First-principles data

PBE0@PBE run on trigonal InGa3Se3S (P3m1, No. 156), +3% shear deformation between [11-20] and [0001] finished: theoretical band gap = 2.0 eV
HSE06@PBE run on monoclinic MgCdZn2O4 (Pm, No. 6), uniaxially strained by +2.4% along [010] finished: theoretical band gap = 2.3 eV